Calculated properties

La3NiPt3(100) slab (Imm2), 4.0 Å slab / r2SCAN / N(E) within ~0.2 eV of E_F: 0.867 states/eV per atom
B2HfNi2(100) slab (I4/mmm), 6.8 Å slab / PBEsol / N(E) within ~0.2 eV of E_F: 0.998 states/eV per atom
S4Sc5Si (I4/m) / HSE06 / N(E) within ~0.2 eV of E_F: 0.356 states/eV per atom
PtS6V2 (C2/m) / MGGAC / N(E) within ~0.2 eV of E_F: 0.163 states/eV per atom
AgAu3Sc2(110) slab (P4mm), 9.9 Å slab / PBEsol / N(E) within ~0.2 eV of E_F: 0.556 states/eV per atom
AgGdMg (P-62m) / PBEsol+SOC (remark: not the ground state) / N(E) within ~0.2 eV of E_F: 1.325 states/eV per atom / largest local magnetic moment (spin contribution): 6.796 Bohr magnetons / maximum magnitude of the site-projected orbital moment: 0.127 Bohr magnetons
C49-titanium disilicide / r2SCAN / N(E) within ~0.2 eV of E_F: 0.245 states/eV per atom
Ga4Ir5Ru(110) slab (P4/mmm), 8.0 Å slab / r2SCAN / N(E) within ~0.2 eV of E_F: 0.575 states/eV per atom
ZrRhAs (Pnma), (010) surface, 7.8 Å film / rVV10 / N(E) within ~0.2 eV of E_F: 0.597 states/eV per atom
MgHf2Ni2, (100) film, about 7 Å thick (on the ordered crystal's own axes), with Ti for the outermost Hf / r2SCAN / N(E) within ~0.2 eV of E_F: 0.740 states/eV per atom / spin polarisation near the Fermi level: 35.23 % / largest local magnetic moment (spin contribution): 0.635 Bohr magnetons
C4NZr5(001) slab (Immm), 16.4 Å slab / r2SCAN+D3(BJ)-ATM / N(E) within ~0.2 eV of E_F: 0.261 states/eV per atom
W4Mo5 (I4/mmm), (110) surface, 13.3 Å film / HSE06 / N(E) within ~0.2 eV of E_F: 0.501 states/eV per atom
Al3Ti2Zn(10-10) slab (P63/mmc), 8.9 Å slab / PBEsol / N(E) within ~0.2 eV of E_F: 0.922 states/eV per atom
Ge2SrZn2(100) slab (P4/nmm), 6.5 Å slab / HSE06 (remark: doubtful) / N(E) within ~0.2 eV of E_F: 0.359 states/eV per atom
BaCu2In (R-3m) / LDA / N(E) within ~0.2 eV of E_F: 0.583 states/eV per atom / avg. Fermi velocity v_F: 5.190 10⁵ m/s
AlIrNiY2(100) slab (Imm2), 8.3 Å slab / HSE06 / N(E) within ~0.2 eV of E_F: 0.592 states/eV per atom